Calculated properties

[r2SCAN] V12SnAs3 [Fm-3]: formation energy from the elements = -0.41 eV/atom
[r2SCAN] Pt4NiAg [P4/mmm], spins ferromagnetic: formation energy from the elements = -0.06 eV/atom